Simulation summary

With DFT (PBEsol), we obtain for InMgNiRh (F-43m, #216) a C44 of 97.35 GPa and a Poisson's ratio (Voigt–Reuss–Hill average) of 0.354. With SevenNet-l3i5 (machine-learned potential), we obtain for PbSr4Te5 (I4/mmm, #139) a C44 of 10.21 GPa, a Poisson's ratio (Voigt–Reuss–Hill average) of 0.288, a longitudinal wave velocity of the polycrystalline aggregate of 3.169 km/s, a polycrystalline transverse sound velocity of 1.728 km/s and a Θ_D (elastic) of 171.2 K. Calculations on AuCu2Li (I-4m2, #119) with PET-MAD-S 1.6 (machine-learned potential) yield a C44 of 52.91 GPa, a Poisson's ratio (Voigt–Reuss–Hill average) of 0.333, a longitudinal wave velocity of the polycrystalline aggregate of 3.816 km/s, a polycrystalline transverse sound velocity of 1.911 km/s and a Θ_D (elastic) of 270.1 K. With DFT (PBEsol), we obtain for FeIr2PdTi2Tl2 (P-4m2, #115) (in the unit cell of Ti2FeIr2PdAl2) a C44 of 141.6 GPa and a highest spin moment of any atom of 0.844 μB. Calculations on Hf2TaGe2 (P4/mbm) with PET-OMat-S (machine-learned potential) yield a C44 of 103.1 GPa, a Poisson's ratio (Voigt–Reuss–Hill average) of 0.263, a longitudinal wave velocity of the polycrystalline aggregate of 4.640 km/s, a polycrystalline transverse sound velocity of 2.632 km/s and a Θ_D (elastic) of 331.7 K. Calculations on AsPPb2Rb2 (P3m1, #156) with PET-MAD-S 1.6 (machine-learned potential) yield a C44 of 16.32 GPa, a Poisson's ratio (Voigt–Reuss–Hill average) of 0.254, a longitudinal wave velocity of the polycrystalline aggregate of 2.757 km/s, a polycrystalline transverse sound velocity of 1.583 km/s and a Θ_D (elastic) of 160.9 K. Calculations on Co2Mo4Ta3 (P-3m1, #164) with EAM (force field) yield a C44 of 71.25 GPa, a Poisson's ratio (Voigt–Reuss–Hill average) of 0.317, a longitudinal wave velocity of the polycrystalline aggregate of 4.918 km/s, a polycrystalline transverse sound velocity of 2.546 km/s and a Θ_D (elastic) of 340.1 K. With PET-OMAD-S (machine-learned potential), we obtain for AsCuNiO (P4/nmm, #129) a C44 of 3.93 GPa and a Poisson's ratio (Voigt–Reuss–Hill average) of 0.428. Calculations on CsS4TlY2 (P-6m2, #187) with PET-MAD-S 1.6 (machine-learned potential) yield a C44 of 23.32 GPa, a Poisson's ratio (Voigt–Reuss–Hill average) of 0.251, a longitudinal wave velocity of the polycrystalline aggregate of 4.095 km/s, a polycrystalline transverse sound velocity of 2.362 km/s and a Θ_D (elastic) of 258.1 K. Calculations on Pd6SbTe2 (I4mm, #107) with PET-OMat-S (machine-learned potential) yield a C44 of 23.17 GPa, a Poisson's ratio (Voigt–Reuss–Hill average) of 0.393, a longitudinal wave velocity of the polycrystalline aggregate of 3.504 km/s, a polycrystalline transverse sound velocity of 1.473 km/s and a Θ_D (elastic) of 184.1 K. Calculations on NiSi2 (Fm-3m, #225) with DFT-LDA yield a C44 of 78.71 GPa, a Poisson's ratio (Voigt–Reuss–Hill average) of 0.350, a longitudinal wave velocity of the polycrystalline aggregate of 6.926 km/s, a polycrystalline transverse sound velocity of 3.329 km/s and a Θ_D (elastic) of 476.2 K. With DFT (PBEsol), we obtain for Fe9Co2Pd (P4/mmm) a C44 of 133.1 GPa, a Poisson's ratio (Voigt–Reuss–Hill average) of 0.310, a longitudinal wave velocity of the polycrystalline aggregate of 6.061 km/s, a polycrystalline transverse sound velocity of 3.181 km/s and a Θ_D (elastic) of 469.7 K. Calculations on ordered Ba0.8Ca0.2Te (R-3m, #166) with PET-OMat-S (machine-learned potential) yield a C44 of 23.14 GPa, a Poisson's ratio (Voigt–Reuss–Hill average) of 0.260, a longitudinal wave velocity of the polycrystalline aggregate of 3.268 km/s, a polycrystalline transverse sound velocity of 1.861 km/s and a Θ_D (elastic) of 177.2 K. With MACE-MPA-0 (machine-learned potential), we obtain for AuK5O2Pt (P4/mmm, #123) a C44 of 7.54 GPa, a Poisson's ratio (Voigt–Reuss–Hill average) of 0.270, a longitudinal wave velocity of the polycrystalline aggregate of 2.993 km/s, a polycrystalline transverse sound velocity of 1.680 km/s and a Θ_D (elastic) of 179.1 K. Calculations on Co4FeMn3 (P4/mmm, #123) with PET-OMat-S (machine-learned potential) yield a C44 of 116.0 GPa, a Poisson's ratio (Voigt–Reuss–Hill average) of 0.260, a longitudinal wave velocity of the polycrystalline aggregate of 5.933 km/s, a polycrystalline transverse sound velocity of 3.378 km/s and a Θ_D (elastic) of 493.1 K. Calculations on Ni2CoCuIn8 (P422) (on the lattice of Ni2AgCuIn8) with PET-OMat-S (machine-learned potential) yield a C44 of 10.48 GPa, a Poisson's ratio (Voigt–Reuss–Hill average) of 0.361, a longitudinal wave velocity of the polycrystalline aggregate of 2.622 km/s, a polycrystalline transverse sound velocity of 1.223 km/s and a Θ_D (elastic) of 150.4 K. With r2SCAN meta-GGA, we obtain for AsGa6P3Sb2 (P3m1, #156) a C44 of 39.07 GPa, a Poisson's ratio (Voigt–Reuss–Hill average) of 0.241, a theoretical Vickers hardness (H_v, empirical model) of 6.462 GPa, a longitudinal wave velocity of the polycrystalline aggregate of 5.062 km/s, a polycrystalline transverse sound velocity of 2.955 km/s and a Θ_D (elastic) of 341.0 K. Calculations on As2BeCs4 (R-3m, #166) with SevenNet-0 (machine-learned potential) yield a C44 of 4.70 GPa, a Poisson's ratio (Voigt–Reuss–Hill average) of 0.312, a longitudinal wave velocity of the polycrystalline aggregate of 2.392 km/s, a polycrystalline transverse sound velocity of 1.250 km/s and a Θ_D (elastic) of 118.1 K. Calculations on Cu2MnSe4Y (I-42m, #121) with MACE-MPA-0 (machine-learned potential) yield a C44 of 1.19 GPa and a Poisson's ratio (Voigt–Reuss–Hill average) of 0.465. Calculations on GeP (P-3m1, #164) with rev-vdW-DF2 yield a C44 of 31.68 GPa and a Poisson's ratio (Voigt–Reuss–Hill average) of 0.203. With PET-OMat-S (machine-learned potential), we obtain for AsGaS4 (I-4, #82) a C44 of 18.32 GPa, a Poisson's ratio (Voigt–Reuss–Hill average) of 0.218, a longitudinal wave velocity of the polycrystalline aggregate of 3.261 km/s, a polycrystalline transverse sound velocity of 1.959 km/s and a Θ_D (elastic) of 218.6 K. Calculations on K2Pd (P6/mmm) with PET-OMAD-S (machine-learned potential) yield a C44 of 3.19 GPa and a Poisson's ratio (Voigt–Reuss–Hill average) of 0.337. With PET-OMAD-S (machine-learned potential), we obtain for As4CsKMg4Na2 (I4mm, #107) a C44 of 8.46 GPa, a Poisson's ratio (Voigt–Reuss–Hill average) of 0.243, a longitudinal wave velocity of the polycrystalline aggregate of 3.555 km/s, a polycrystalline transverse sound velocity of 2.071 km/s and a Θ_D (elastic) of 228.9 K. With MACE-MPA-0 (machine-learned potential), we obtain for B4InNP4 (R3m, #160) a C44 of 11.92 GPa and a Poisson's ratio (Voigt–Reuss–Hill average) of 0.308.